Crystal	Space group	Case	Functional	Remark	Result
AlPd	P2$_{1}$3	vacant Pd site	r2SCAN meta-GGA	this method missed its lab check on diffusion in compounds	E$_{f}$,eff (300 °C, stoichiometric composition) 1.64 eV
AlNi	Pm$\bar{3}$m	Al_Ni–V_Ni defect complex	RPBE	the same calculation in r2SCAN missed its lab check on diffusion in compounds	E$_{f}$,eff (300 °C, stoichiometric composition) 2.53 eV
LaSi2	I41/amd	interstitial Si	DFT (PBEsol)	not checked against measurements	E$_{f}$,eff (300 °C, stoichiometric composition) 2.29 eV
Al$_{3}$Os$_{2}$	I4/mmm	Al interstitial	RPBE	not checked against measurements; uses lower magnetic states in which it wasn't relaxed	E$_{f}$,eff (300 °C, stoichiometric composition) 4.80 eV
Si adatom on the Si-terminated (110) surface of CrB-type YSi	-	ideal cut, lowest-energy termination	RPBE	not checked against measurements; uses lower magnetic states in which it wasn't relaxed; this ideal face wouldn't be stable in equilibrium	effective formation energy for the stoichiometric composition of the bulk at 300 °C, relative to that bulk 0.51 eV
PdSi	Pnma	V_PdV_Si	DFT (PBEsol)	the same calculation in r2SCAN missed its lab check on diffusion in compounds	E$_{f}$,eff (300 °C, stoichiometric composition) 1.79 eV
Pt adatom on Pt$_{2}$Si(001) (I4/mmm, Si termination)	-	ideal cut, lowest-energy termination	DFT (PBEsol)	not checked against measurements; this ideal face wouldn't be stable in equilibrium	effective formation energy for the stoichiometric composition of the bulk at 300 °C, relative to that bulk 0.56 eV
Si adatom on Si/Ti-terminated C54 TiSi2(100)	-	ideal cut, with a the shortest axis and c the longest	r2SCAN meta-GGA	not checked against measurements; this ideal face wouldn't be stable in equilibrium	effective formation energy for the stoichiometric composition of the bulk at 300 °C, relative to that bulk -1.26 eV
the Al vacancy on Au-terminated fluorite AuAl2(100)	-	ideal cut, lowest-energy termination	RPBE	not checked against measurements; its lowest form is 2 × Al vacancy plus Al adatom; a lower form of the defect may exist; this ideal face wouldn't be stable in equilibrium	effective formation energy for the stoichiometric composition of the bulk at 300 °C, relative to that bulk 0.28 eV
adatom of lithium on the L12 Al$_{3}$Li(110) surface terminated by both aluminum and lithium	-	top atoms shifted to the lowest form found in the cut's own cell	r2SCAN meta-GGA	not checked against measurements; this form of the face wouldn't be stable in equilibrium	effective formation energy for the stoichiometric composition of the bulk at 300 °C, relative to that bulk -0.12 eV
Os vacancy on the Os/Si-terminated (110) surface of CsCl-type OsSi	-	ideal cut	r2SCAN meta-GGA	not checked against measurements; uses lower magnetic states in which it wasn't relaxed; this ideal face wouldn't be stable in equilibrium	effective formation energy for the stoichiometric composition of the bulk at 300 °C, relative to that bulk 0.07 eV
Mo$_{3}$Si	Pm$\bar{3}$n	Si interstitial	r2SCAN meta-GGA	not checked against measurements; its lowest form is Si on Mo's site plus Mo interstitial	E$_{f}$,eff (300 °C, stoichiometric composition) 6.46 eV; binding energy E$_{b}$ for Si on Mo's site and Mo interstitial (positive = bound) 3.35 eV
Si adatom on a FeB-type TiSi(001) surface terminated by both Si and Ti atoms	-	ideal cut, lowest-energy termination	RPBE	not checked against measurements; this ideal face wouldn't be stable in equilibrium	effective formation energy for the stoichiometric composition of the bulk at 300 °C, relative to that bulk 0.00 eV
atomic Al adsorbed on the Al-terminated (101) surface of Al$_{3}$Ta (Strukturbericht D0_22)	-	ideal cut, lowest-energy termination	RPBE	not checked against measurements; this ideal face wouldn't be stable in equilibrium	effective formation energy for the stoichiometric composition of the bulk at 300 °C, relative to that bulk -0.36 eV
Al$_{3}$Y	P6$_{3}$/mmc	vacant Al site	RPBE	the same calculation in r2SCAN missed its lab check on diffusion in compounds	E$_{f}$,eff (300 °C, stoichiometric composition) 1.44 eV
the Si adatom on Si-terminated MnP-type RhSi(001)	-	ideal cut, lowest-energy termination	r2SCAN meta-GGA	not checked against measurements; its lowest form is Si vacancy plus 2 × Si adatom; a lower form of the defect may exist; this ideal face wouldn't be stable in equilibrium	effective formation energy for the stoichiometric composition of the bulk at 300 °C, relative to that bulk -0.37 eV
Ni5Al3	Cmmm	Al vacancy, with the a axis shorter than b	DFT (PBEsol)	the same calculation in r2SCAN missed its lab check on diffusion in compounds	E$_{f}$,eff (300 °C, stoichiometric composition) 1.52 eV
vacancy V_Al on Lu-terminated Al$_{2}$Lu(100) (Strukturbericht C15)	-	ideal cut, lowest-energy termination	r2SCAN meta-GGA	not checked against measurements; its lowest form is Lu vacancy plus Lu on Al's site; uses lower magnetic states in which it wasn't relaxed; this ideal face wouldn't be stable in equilibrium	effective formation energy for the stoichiometric composition of the bulk at 300 °C, relative to that bulk 0.32 eV
AlRe$_{2}$	I4/mmm	Al_Re–V_Re defect complex	r2SCAN meta-GGA	this method missed its lab check on diffusion in compounds; uses lower magnetic states in which it wasn't relaxed	E$_{f}$,eff (300 °C, stoichiometric composition) 3.07 eV
Zr adatom on Al-terminated L12 Al3Zr(110)	-	ideal cut, lowest-energy termination	DFT (PBEsol)	not checked against measurements	effective formation energy for the stoichiometric composition of the bulk at 300 °C, relative to that bulk 1.07 eV
Si adatom on the terminating Si layer of C40-structured NbSi$_{2}$(10$\bar{1}$0)	-	top atoms shifted to the lowest form found in the cut's own cell	DFT (PBEsol)	not checked against measurements	effective formation energy for the stoichiometric composition of the bulk at 300 °C, relative to that bulk 0.11 eV
Al$_{2}$Cu	I4/mcm	V_CuV_Al	RPBE	the same calculation in r2SCAN missed its lab check on diffusion in compounds	E$_{f}$,eff (300 °C, stoichiometric composition) 1.86 eV
AlHf	Cmcm	Al_Hf–V_Hf defect complex	RPBE	the same calculation in r2SCAN missed its lab check on diffusion in compounds; its lowest form is Al vacancy plus 2 × Al on Hf's site	E$_{f}$,eff (300 °C, stoichiometric composition) 3.62 eV
Al$_{5}$Mo	R$\bar{3}$c	vacant Mo site	RPBE	the same calculation in r2SCAN missed its lab check on diffusion in compounds	E$_{f}$,eff (300 °C, stoichiometric composition) 1.00 eV